Simulation summary

Within r2SCAN+rVV10 shifted to the HSE06 gap, C$_{14}$H$_{26}$N$_4$O$_8$S (#1) is found to have a n (λ = 589 nm, E at 38° to c) of 1.56, a refractive index for 589 nm light polarised at an angle of 15° to the a-axis of 1.60 and a refractive index at 589 nm in a direction 26° from the b axis of 1.61. Within r2SCAN+U shifted to the HSE06 gap, CoF$_8$Na$_5$ (#65) is found to have a refractive index n$_a$ at 589 nm of 1.39, a refractive index n$_b$ at 589 nm of 1.37 and an index of refraction for c-polarized light (589 nm) of 1.40. Within r2SCAN+U shifted to the HSE06 gap, C$_6$FeKLi$_3$O$_{12}$ (#15) is found to have a refractive index for 589 nm light polarised at an angle of 33° to the a-axis of 1.52, a refractive index n$_b$ at 589 nm of 1.66 and a n (λ = 589 nm, E at 38° to c) of 1.66. CoCs$_2$O$_6$Te (#12) was studied in r2SCAN+U shifted to the HSE06 gap, where its refractive index n$_a$ at 589 nm equals 1.87, its refractive index n$_b$ at 589 nm equals 1.89 and its index of refraction for c-polarized light (589 nm) equals 2.24. Within r2SCAN+rVV10 shifted to the HSE06 gap, C$_{15}$H$_{14}$ClN$_5$O$_4$ (#15) is found to have a n (λ = 589 nm, E at 37° to c) of 1.55, a refractive index for 589 nm light polarised at an angle of 19° to the a-axis of 2.09 and a refractive index n$_b$ at 589 nm of 2.15. Within r2SCAN+rVV10 shifted to the HSE06 gap, C$_4$H$_4$O$_4$N$_2$ (#14) is found to have a refractive index for 589 nm light polarised at an angle of 30° to the a-axis of 1.55, a refractive index n$_b$ at 589 nm of 1.99 and a n (λ = 589 nm, E at 41° to c) of 2.87. Ga$_2$Se$_5$ (#87) was studied in r2SCAN+rVV10 shifted to the HSE06 gap, where its ordinary-ray index of refraction at a wavelength of 589 nm equals 4.13 and its index of refraction for c-polarized light (589 nm) equals 2.91. BiPSe$_4$ (#15) was studied in r2SCAN+rVV10 shifted to the HSE06 gap, where its n (λ = 589 nm, E at 3° to c) equals 3.11, its refractive index n$_b$ at 589 nm equals 3.33 and its refractive index at 589 nm for light polarized almost perpendicular to the bc plane equals 3.88. Ca$_2$MoNpO$_6$ (#14) was studied in r2SCAN+U shifted to the HSE06 gap, where its refractive index n$_b$ at 589 nm equals 3.00, its refractive index for 589 nm light polarised at an angle of 11° to the a-axis equals 3.12 and its n (λ = 589 nm, E at 46° to c) equals 3.13. Within r2SCAN+rVV10 shifted to the HSE06 gap, C8H10CoN4O6S2 (P-1) is found to have a refractive index at 589 nm in a direction 60° from the b axis of 1.56, a refractive index for 589 nm light polarised at an angle of 29° to the a-axis of 1.96 and a n (λ = 589 nm, E at 38° to c) of 2.01. Ag$_2$O$_{12}$Te$_4$W (#15) was studied in r2SCAN shifted to the HSE06 gap, where its refractive index n$_b$ at 589 nm equals 2.19, its refractive index for 589 nm light polarised at an angle of 10° to the a-axis equals 2.25 and its n (λ = 589 nm, E at 25° to c) equals 2.29. wolframite InTaO4 (P2/c) was studied in r2SCAN shifted to the HSE06 gap, where its refractive index n$_b$ at 589 nm equals 2.06, its n (λ = 589 nm, E at 34° to c) equals 2.10 and its refractive index for 589 nm light polarised at an angle of 36° to the a-axis equals 2.13. Within r2SCAN+rVV10 shifted to the HSE06 gap, Cl$_6$CuRbRu (#5) is found to have a refractive index n$_b$ at 589 nm of 0.70, a refractive index n$_a$ at 589 nm of 0.42 and a refractive index at 589 nm normal to the ab plane of 1.85. rhombohedral CeCu2Cl6 (R3, no. 146) was studied in r2SCAN+rVV10 shifted to the HSE06 gap, where its ordinary-ray index of refraction at a wavelength of 589 nm equals 2.89 and its index of refraction for c-polarized light (589 nm) equals 3.04. Within r2SCAN+rVV10 shifted to the HSE06 gap, Cu$_2$O$_7$Se$_2$ (#32) is found to have a refractive index n$_a$ at 589 nm of 3.18, a refractive index n$_b$ at 589 nm of 2.90 and an index of refraction for c-polarized light (589 nm) of 2.64. CaCdLi$_2$Sb$_2$ (#26) was studied in r2SCAN shifted to the HSE06 gap, where its refractive index n$_a$ at 589 nm equals 4.10, its refractive index n$_b$ at 589 nm equals 4.31 and its index of refraction for c-polarized light (589 nm) equals 4.01.